{"compound": "triclinic Na7P5O16", "space_group": "P1", "method": "r2SCAN+rVV10", "ρ [g/cm^3]": 2.47, "E_hull (compound itself excluded from the hull) [meV per atom]": 63, "cohesion energy [eV/atom]": 4.93}
{"compound": "Sc2NH2", "space_group": "P-3m1", "method": "DFT (r2SCAN)", "net spin moment [μ_B/atom]": 0.00}
{"compound": "hexagonal SrCuSi", "space_group": "P-6m2", "method": "anisotropic Eliashberg theory in PBEsol", "T_c obtained by solving the anisotropic Eliashberg equations [K]": 0.3}
{"compound": "MgRh2Al", "space_group": "P4/mmm", "method": "DFT (r2SCAN)", "electrical resistivity of a square nanowire 8 nm wide at 300 K (r2SCAN) [micro-ohm cm]": 14.8}
{"compound": "orthorhombic Ca2CdBiAs", "space_group": "Cmc21", "method": "r2SCAN with spin-orbit coupling", "spin splitting at the top of the valence band with the r2SCAN meta-GGA [meV]": 22, "Rashba parameter at the VBM (r2SCAN) [eV Å]": 0.80, "spin splitting at the bottom of the conduction band with the r2SCAN meta-GGA [meV]": 31, "r2SCAN Rashba coefficient α_R at the CBM [eV Å]": 0.97, "fraction of the CBM spin texture along a single axis (r2SCAN) [%]": 88}
{"compound": "orthorhombic SrCd3", "space_group": "Cmcm", "method": "DFT (r2SCAN)", "heat of formation [eV/atom]": -0.32}
{"compound": "monoclinic Th2IrGe2", "space_group": "C2/m", "method": "PET-MAD, Reuss's bound at 300 K (on a structure that the potential relaxed and DFT didn't)", "MLFF Reuss bound on the bulk modulus at T = 300 K [GPa]": 102}
{"compound": "rhombohedral RbBr2Cl", "space_group": "R3m", "method": "an independent-particle absorption spectrum (r2SCAN, shifted to HSE06's gap)", "589 nm birefringence": 1.076, "RI at 589 nm": 2.05, "calculated optical absorption edge minus bandgap [eV]": 0.29}